Simulation summary

formula	symmetry	case	functional	conduction band minimum below the vacuum level [eV]
AlBN2(010) surface	No. 26	20.1 Å thin film	HSE06	2.88
ordered Cd0.5Zn0.5Cl2	No. 12	sheet, 1L	HSE06@PBE	3.38